Calculated properties

crystal & space group & system & method & remark & result & experiment \\
\hline
CrAsO4 & Cmcm & - & PBE & not the ground state & conduction-band effective mass 0.75 m₀ & - \\
rock-salt PbSe & #225 & - & PBE & - & VRH shear modulus G 27.33 GPa; Young's modulus (Voigt–Reuss–Hill average) 68.63 GPa; single-crystal elastic constant C11 115.7 GPa; single-crystal elastic constant C12 12.39 GPa; single-crystal elastic constant C44 17.32 GPa & shear modulus = 25.4 GPa, Young's modulus = 64.3 GPa (polycrystal, PECS sintered, resonant ultrasound spectroscopy), C11 = 124 GPa (cubic), C12 = 19.7 GPa (rock salt, 77.4 K), C44 = 15.9 GPa (rock salt, 298 K) \\
Al4SbAs3 & P-43m & - & TPSS & - & frequency of the lowest Γ-point optical mode (negative values denote imaginary frequencies) 83.20 1/cm & - \\
HgBr & #139 & -1.6% [100] uniaxial strain & r2SCAN+D3(BJ) & - & m_h* (harmonic average over directions) 0.715 m₀; strain energy per atom 0.041 meV/atom; tension-positive uniaxial stress -0.021 GPa & - \\
Ga2NAs & #156 & - & PET-MAD-S 1.6 (machine-learned potential) & - & cell volume per atom 16.6 Å³/atom & - \\
rock-salt CaSe & - & +0.75% [110] uniaxial strain & PET-OMat-S+D3(BJ) (machine-learned potential) & - & cell volume per atom 25.4 Å³/atom & - \\
KLaSn2O6 & #123 & - & PBE & - & single-crystal elastic constant C33 271.4 GPa; single-crystal elastic constant C44 74.78 GPa; VRH Poisson's ratio 0.256; v_L (polycrystal) 6.404 km/s; polycrystalline shear wave velocity 3.668 km/s; elastic-constant Debye temperature T_D 504.8 K & - \\
Al4PAs2Sb & #25 & (001) in-plane biaxial strain of +3%, no out-of-plane cell relaxation & r2SCAN & - & calculated E_g^dir 1.209 eV & - \\
MnTe & #194 & +1% [11-20] uniaxial strain & PBEsol & not the ground state; doubtful & N(E) within ~0.2 eV of E_F 1.007 states/eV per atom; average Fermi velocity 3.369 10⁵ m/s; spin polarization near the Fermi level -35.84 % & - \\
CaZrPd6B & #99 & - & PBEsol & - & ΔE_f -0.67 eV/atom & - \\
InGaAl2O6 & #8 & under biaxial strain of -0.5% in the (001) plane & LDA & - & cell volume per atom 10.1 Å³/atom & - \\
VCoSi & Pnma & -3% biaxial strain in the (001) plane & PBEsol & - & strain energy per atom 27.90 meV/atom; average in-plane normal stress (+ tensile, − compressive) -13.24 GPa & - \\
TaWMo4P6 & #25 & under biaxial strain of +1.6% in the (010) plane & PBEsol & - & N(E) within ~0.4 eV of E_F 0.430 states/eV per atom; strain energy per atom 8.340 meV/atom; average in-plane normal stress (+ tensile, − compressive) 5.706 GPa & - \\
AlBN2 & #187 & pressurized to 2 GPa & HSE06@PBE & - & calculated E_g^dir 3.689 eV & - \\
Ga5P3As2 & #160 & -4.5% [1-100] uniaxial strain & PBE & - & calculated E_g^dir 0.634 eV & GaP0.6As0.4 (alloy, F-43m): smallest direct gap = 2.16 eV (polycrystal, 1e+17 carriers per cm³, 300 K, electroreflectance) \\
Ge8S3Se2Te3 & C2/m & at 6 GPa & PBE0 & - & calculated bandgap energy 0.20 eV & - \\